| Compound | Symmetry | experimental value | Method | Formation energy per atom [eV/atom] |
|---|---|---|---|---|
| Al2InN3 | Cmc21, #36 | - | DFT (r2SCAN) | -1.12 |
| RbClO4 | Pnma, #62 | formation enthalpy = -104.5 kcal/mol (298 K) | r2SCAN+rVV10 | -0.78 |
| Cu3AsSe3S | Cm, #8 | - | hybrid DFT (HSE06) | -0.25 |
| V2InO6 | C2/m, #12 | - | DFT (r2SCAN) | -2.36 |
| AuSc3O | Imma, #74 | - | r2SCAN+rVV10 | -1.81 |
| In5AgS8 | F-43m, #216 | - | hybrid DFT (HSE06) | -0.65 |
| Fe5Mn24 | Fmm2, #42 | - | DFT (r2SCAN) | 0.12 |
| Zr2Sc6O | P-3m1, #164 | - | DFT (r2SCAN) | -0.68 |
| Cd2UO5 | C2/c | - | DFT (r2SCAN) | -2.29 |
| laurite (RuS2) | - | formation enthalpy = -48.1 kcal/mol (298 K) | DFT (r2SCAN) | -0.71 |
| Ga5As3Se3 | Cm, #8 | - | r2SCAN+rVV10 | -0.54 |
| Sn3Bi2Te6 | R-3m, #166 | - | HSEsol | -0.27 |
| BaKBAs2O8 | Cc, #9 | - | DFT (r2SCAN) | -2.13 |
| ordered GaSe0.5S0.5 | P3m1, #156 | - | vdW-DF-cx | -0.42 |
| Os3Y2B5 | C2, #5 | - | DFT (r2SCAN) | -0.57 |
| Au5V | Cmmm, #65 | - | DFT (r2SCAN) | -0.05 |